Calculated properties

Q: What does GGA-PBEsol give for BeZn4SeTe4 (R3m)?
A: The lowest optical phonon at the zone centre (negative if imaginary) is 31.70 cm⁻¹.

Task: estimate the GGA-PBEsol result for lithium tetraselenophosphate (Li3PSe4) (Pmn2_1) (under 6 GPa) (remark: doubtful: two programs disagree under PBEsol).
Answer: volume 19.0 Å³ per atom

Q: What does r2SCAN meta-GGA give for Ag1 Au1 Rh1 Y1 (Pmmm)?
A: The electron-phonon coupling constant λ is 0.075 and the electrons' mean free path at 300 K is 57.01 nm.

Q: What does HSE06 hybrid DFT give for zinc oxide (ZnO) (P6_3mc)?
A: The lattice constant a is 3.235 Å, the lattice constant c is 26.34 Å, the density is 5.662 g/cm³, the mean distance to the nearest neighbour is 1.978 Å, the shortest distance from Zn to its first shell of neighbours is 1.976 Å and the longest distance from Zn to its first shell of neighbours is 1.981 Å.
As measured, ZnO (zincite, P63mc) has a density of 5.66 g/cm³ (293 K).

Q: What does PET-MAD-S 1.6 (machine-learned potential) give for Mo1 Ta2 Ti1 (P4/mmm) (remark: without LO-TO splitting)?
A: The highest zone-center phonon frequency is 232 cm⁻¹.

Task: estimate the PET-OMAD-S (machine-learned potential) result for Ag2 Al1 Ba2 (Immm).
Answer: formation energy -0.20 eV per atom

Task: estimate the HSE06 hybrid DFT result for La1 Ru2 Sn2 Y1 (P4mm) (keeping the CaLaRu2Sn2 lattice).
Answer: calculated band gap 0.00 eV

Q: What does GGA-PBEsol give for Al1 In1 N2 (R-3m) (+3.6% (0001) biaxial strain)?
A: The energy relative to the unstrained cell is 38.41 meV/atom and the mean in-plane stress, positive in tension is 15.72 GPa.

Task: estimate the WC result for Ca3Zn2Ga (P4/mmm).
Answer: volume 23.5 Å³ per atom

Q: What does HSE06+BSE give for Hg1 Mg5 O6 (P2/m)?
A: The refractive index at 589 nm with excitons is 2.009.

Task: estimate the GGA-PBEsol result for Cd1 Ta8 (I4/mmm).
Answer: elastic constant C33 266.2 GPa, elastic constant C44 90.38 GPa and Poisson's ratio (Hill average) 0.418

Task: estimate the HSE06 hybrid DFT result for Br2 K1 Li4 N1 (R-3m).
Answer: calculated smallest direct gap 2.127 eV, hole mass (harmonic mean over directions) 1.062 m_e, shear modulus (Hill average) 16.57 GPa, Young's modulus (Hill average) 42.04 GPa, elastic constant C11 48.76 GPa and elastic constant C12 23.68 GPa